Calculated properties

| Crystal | System | Theory | Remark | Result |
|---|---|---|---|---|
| gaseous GaBr3(OMe2) | name: tribromo(dimethyl ether)gallium | G0W0@ωB97X-D3(BJ)//ωB97X-D3(BJ) | not checked against measurements | binding energy of occupied level 8 (counted from the highest, with levels of like energy grouped) 13.8 eV; binding energy of occupied level 9 (counted from the highest, with levels of like energy grouped) 15.0 eV; binding energy of occupied level 10 (counted from the highest, with levels of like energy grouped) 15.2 eV; binding energy of occupied level 11 (counted from the highest, with levels of like energy grouped) 15.7 eV; binding energy of occupied level 12 (counted from the highest, with levels of like energy grouped) 17.8 eV; binding energy of occupied level 13 (counted from the highest, with levels of like energy grouped) 17.9 eV |
| gaseous Ga(tBu)3 | name: tris(tert-butyl)gallium | G0W0@ωB97X-D3(BJ)//ωB97X-D3(BJ) | not checked against measurements | binding energy of occupied level 8 (counted from the highest, with levels of like energy grouped) 14.6 eV; binding energy of occupied level 9 (counted from the highest, with levels of like energy grouped) 15.0 eV; binding energy of occupied level 10 (counted from the highest, with levels of like energy grouped) 15.3 eV; binding energy of occupied level 11 (counted from the highest, with levels of like energy grouped) 16.2 eV; binding energy of occupied level 12 (counted from the highest, with levels of like energy grouped) 17.7 eV; binding energy of occupied level 13 (counted from the highest, with levels of like energy grouped) 18.1 eV |
| gaseous SnMe3(NSi2H6) | name: (disilylamido)trimethyltin | G0W0@ωB97X-D3(BJ)//ωB97X-D3(BJ) | not checked against measurements | binding energy of occupied level 8 (counted from the highest, with levels of like energy grouped) 13.0 eV; binding energy of occupied level 9 (counted from the highest, with levels of like energy grouped) 13.2 eV; binding energy of occupied level 10 (counted from the highest, with levels of like energy grouped) 14.1 eV; binding energy of occupied level 11 (counted from the highest, with levels of like energy grouped) 14.5 eV; binding energy of occupied level 12 (counted from the highest, with levels of like energy grouped) 15.5 eV; binding energy of occupied level 13 (counted from the highest, with levels of like energy grouped) 17.0 eV |
| gaseous BBr2I | name: dibromoiodoborane | G0W0@ωB97X-D3(BJ)//ωB97X-D3(BJ) | not checked against measurements | binding energy of occupied level 8 (counted from the highest, with levels of like energy grouped) 21.8 eV; binding energy of occupied level 9 (counted from the highest, with levels of like energy grouped) 24.5 eV; binding energy of occupied level 10 (counted from the highest, with levels of like energy grouped) 25.5 eV |
| gaseous AsO2(OH) | name: hydroxodioxoarsenic | G0W0@ωB97X-D3(BJ)//ωB97X-D3(BJ) | not checked against measurements | binding energy of occupied level 8 (counted from the highest, with levels of like energy grouped) 20.8 eV; binding energy of occupied level 9 (counted from the highest, with levels of like energy grouped) 30.1 eV; binding energy of occupied level 10 (counted from the highest, with levels of like energy grouped) 31.1 eV; binding energy of occupied level 11 (counted from the highest, with levels of like energy grouped) 33.7 eV |
| gaseous SbMe2(NiPr2) | name: (diisopropylamido)dimethylantimony | G0W0@ωB97X-D3(BJ)//ωB97X-D3(BJ) | not checked against measurements | binding energy of occupied level 8 (counted from the highest, with levels of like energy grouped) 13.9 eV; binding energy of occupied level 9 (counted from the highest, with levels of like energy grouped) 14.2 eV; binding energy of occupied level 10 (counted from the highest, with levels of like energy grouped) 14.7 eV; binding energy of occupied level 11 (counted from the highest, with levels of like energy grouped) 15.4 eV; binding energy of occupied level 12 (counted from the highest, with levels of like energy grouped) 15.9 eV; binding energy of occupied level 13 (counted from the highest, with levels of like energy grouped) 16.7 eV |
| gaseous InMe2(iBu) | name: isobutyldimethylindium | G0W0@ωB97X-D3(BJ)//ωB97X-D3(BJ) | not checked against measurements | binding energy of occupied level 8 (counted from the highest, with levels of like energy grouped) 13.8 eV; binding energy of occupied level 9 (counted from the highest, with levels of like energy grouped) 14.8 eV; binding energy of occupied level 10 (counted from the highest, with levels of like energy grouped) 15.7 eV; binding energy of occupied level 11 (counted from the highest, with levels of like energy grouped) 18.3 eV; binding energy of occupied level 12 (counted from the highest, with levels of like energy grouped) 21.2 eV; binding energy of occupied level 13 (counted from the highest, with levels of like energy grouped) 21.5 eV |
| gaseous AlCl2(OEt) | name: dichloro(ethoxo)aluminium | G0W0@ωB97X-D3(BJ)//ωB97X-D3(BJ) | not checked against measurements | binding energy of occupied level 8 (counted from the highest, with levels of like energy grouped) 15.2 eV; binding energy of occupied level 9 (counted from the highest, with levels of like energy grouped) 16.4 eV; binding energy of occupied level 10 (counted from the highest, with levels of like energy grouped) 17.0 eV; binding energy of occupied level 11 (counted from the highest, with levels of like energy grouped) 20.9 eV; binding energy of occupied level 12 (counted from the highest, with levels of like energy grouped) 24.4 eV; binding energy of occupied level 13 (counted from the highest, with levels of like energy grouped) 25.3 eV |